Calculated properties

[r2SCAN] Nb5RuIr4 [P4/mmm, #123]: plasma energy = 6.69 eV, √⟨v_F²⟩ = 5.66 ×10⁵ m/s, product of electrical resistivity ρ and carrier mean free path λ = 6.73 ×10⁻¹⁶ Ω m², lowest plasma frequency ω_p = 5.41 eV, plasma frequency along the direction where it is highest = 7.24 eV, resistivity–mean free path product along the best axis = 5.71 ×10⁻¹⁶ Ω m²
[r2SCAN] LaCuSi2 [Cmcm, #63]: plasma energy = 3.41 eV, √⟨v_F²⟩ = 5.73 ×10⁵ m/s, product of electrical resistivity ρ and carrier mean free path λ = 26.6 ×10⁻¹⁶ Ω m², lowest plasma frequency ω_p = 2.36 eV, plasma frequency along the direction where it is highest = 4.13 eV, resistivity–mean free path product along the best axis = 19.3 ×10⁻¹⁶ Ω m²